DFT results

Ba2ZnMoO6 [Fm-3m] / DFT-r2SCAN / shear modulus 63 GPa / Young's modulus 164 GPa
BaSb2Te [P4/mmm], wavelength: 633, thickness: 10 / PBEsol, for the best-conducting or the mean polarisation / energy of the lowest plasmon for the best-conducting or the mean polarisation 13.33 eV
trigonal BaKTeBr [P3m1, no. 156] / vdW-DF-cx / formation energy -1.71 eV/atom
monoclinic caesium carbonate [P2₁/c, no. 14] / DFT-r2SCAN / density 4.26 g/cm³ / cohesive energy 4.80 eV/atom; vs experiment: density = 4.24 g/cm³
orthorhombic Al₂Sr₃Si₂ [Immm, no. 71] / DFT-PBEsol / resistivity at 300 K of a square wire 8 nm wide 38.9 μΩ cm
Pt4Be3 [P4/mmm] / phonons alone in r2SCAN, at 300 K / mean free path of electrons at 300 K in r2SCAN 30.2 nm
monoclinic GaHgBSe₄ [Pc, no. 7] / r2SCAN, of the electrons alone, at long wavelengths / birefringence 0.064 / refractive index 2.807
orthorhombic SnPb₂F₆ [Aem2, no. 39] / DFT-r2SCAN / static dielectric constant 28.8
triclinic Fr₂PoO₃ [P1̄, no. 2] / DFT-r2SCAN / volume 26.5 Å³/atom
orthorhombic ThV₂O₉Se [Pbcm, no. 57] / DFT-r2SCAN / calculated band gap 2.55 eV
cubic dilithium telluride [P4̄3m, no. 215] / DFT-HSE06 / calculated least direct gap 2.95 eV / density 3.62 g/cm³ / energy above competing phases 77 meV/atom; vs experiment: Li2Te (fluorite, Fm-3m): density = 3.39 g/cm³ (X-ray)
SrPb2As2 [P-3m1] / DFT-r2SCAN / density 6.83 g/cm³ / energy above competing phases 9 meV/atom / cohesive energy 3.32 eV/atom
cubic Al₂PtNi [Fm3̄m, no. 225] / DFT-r2SCAN / volume 13.2 Å³/atom
rhombohedral NbCu₃TeSe₃ [R3m, no. 160] / DD-r2SCANH with spin-orbit coupling / excess of the least direct gap over the band gap by DD-r2SCANH 0.62 eV
Ge2C [P42/ncm] / DFT-HSE06 / calculated band gap 1.92 eV
Cs3LiAuI5 [P1] / DFT-HSE06 / calculated band gap 3.18 eV
cubic PaLiF₆ [Fm3̄m, no. 225], gap: own, wavelength: 589, thickness: 500 / DFT-r2SCAN / calculated height of the onset of absorption above the band gap 0.59 eV / calculated Kane energy of the transition across the least direct gap 0.00 eV / spread of the onset of absorption between polarisations 0.00 eV / absorption coefficient at 589 nm 0.00 per μm / limiting solar efficiency of a film 500 nm thick 0.0 % / refractive index at 589 nm 1.51
orthorhombic AgCaSb [Pnma, no. 62] / DFT-HSE06 / calculated band gap 0.42 eV
trigonal Pb₅Sb₂Te₅ [P3m1, no. 156] / r2SCAN+rVV10 / volume 33.7 Å³/atom
LuTaW4 [F-43m] / DFT-r2SCAN / net magnetic moment 0.00 μB/atom
monoclinic trisodium hexafluoroaluminate / r2SCAN+rVV10 / net magnetic moment 0.00 μB/atom
rhombohedral Pt₃Li₅Sb₃ [R3m, no. 160] / DFT-r2SCAN / density 8.45 g/cm³ / energy above competing phases 111 meV/atom / cohesive energy 3.57 eV/atom / states at Fermi level 0.36 per eV per atom
monoclinic VNb₃Lu₄O₁₆ [C2, no. 5] / G0W0 with spin-orbit coupling / calculated band gap 4.76 eV
cubic SnHgLi₂ [Fm3̄m, no. 225] / DFT-r2SCAN / volume 18.6 Å³/atom
orthorhombic Cu₂CsSe₂ [Pmm2, no. 25], wavelength: 633, thickness: 10 / r2SCAN, from the optical spectrum / plasma energy of the free electrons 3.08 eV
hexagonal BaRbSb [P6₃/mmc, no. 194] / DFT-HSE06 / calculated least direct gap 1.14 eV
orthorhombic GeBrCl [Pmn2₁, no. 31] / optB86b-vdW / formation energy -0.75 eV/atom
rhombohedral BiPbRh₄Y₂ [R3̄m, no. 166] / DFT-r2SCAN (remark: the magnetic order is undecided) / net magnetic moment 0.00 μB/atom
ScCu2Al [Fm-3m] / DFT-r2SCAN / net magnetic moment 0.00 μB/atom
Ba3Sc2O5Cl2 [I4/mmm] / GW (G0W0 from r2SCAN) / calculated band gap 5.82 eV
Ge2Sb2Te5 [R-3m], start: r²SCAN / G0W0 from r2SCAN / least direct gap by G0W0 from r2SCAN 0.77 eV / excess of the least direct gap over the band gap by G0W0 from r2SCAN 0.05 eV; vs experiment: Ge2Sb2Te5 (hexagonal, P-3m1): optical gap = 0.5 eV
rhombohedral Zn₉Mo [R3m, no. 160] / DFT-r2SCAN / formation energy 0.04 eV/atom